Calculated properties

Formula & Symmetry & Method & Result \\
\hline
Sn4Sb3Se & Cmmm & r2SCAN+rVV10 & CIE 1976 lightness 90; a* coordinate in CIELAB color space -1; b* (CIELAB color) -2; colour coordinate C* (CIELAB) 2 \\
tetragonal PrCo2Ge2 & I4/mmm & DFT-r2SCAN & resistivity–mean free path product along the worst axis 19.3 ×10⁻¹⁶ Ω m² \\
SrMgGe2 & Pnma & DFT-r2SCAN & CIE 1976 lightness 71; a* coordinate in CIELAB color space 1; b* (CIELAB color) -8; colour coordinate C* (CIELAB) 8 \\
Cs2Cu3IrF12 & R-3m & r2SCAN+U & mean atomic volume 16.2 Å³ per atom \\
trigonal SrPbCr2O8 & P-3m1 & r2SCAN shifted to the HSE06 gap & long-wavelength index of refraction 2.06; ε_inf 4.24; refractive index at 589 nm 2.17; static electronic birefringence 0.012; refractive-index anisotropy at 589 nm 0.009; Abbe coefficient 12 \\
trigonal CsErSnI6 & P312 & r2SCAN+rVV10 & ΔE(VB1–VB2) 0.76 eV \\
Zr12IrIn3 & P4/mmm & DFT-r2SCAN & ratio of absorption cross-section to particle volume for a small sphere suspended in water at wavelengths of 400 to 700 nm 16 μm²/μm³; ratio of absorption cross-section to particle volume for a small sphere suspended in water at wavelengths of 700 to 1350 nm 4.2 μm²/μm³ \\
tetragonal Y2PdPt4Si3 & P-4m2 & DFT-r2SCAN & resistivity–mean free path product along the worst axis 41.6 ×10⁻¹⁶ Ω m² \\